First-principles data

SiO₂(101) (α-cristobalite, 4.9 single silanols/nm²), reaction O-AlCl(OH)* + H2O → O-Al(OH)2* + HCl (co-reactant's ligand exchange; following O-H* + AlCl3 → O-AlCl2* + HCl and then O-AlCl2* + H2O → O-AlCl(OH)* + HCl; the grafted Al is bonded to one O and one OH of the surface), cell area 1.63 nm²
functional: r2SCAN+rVV10
length of the new Al-O bond in the product: 1.73 Å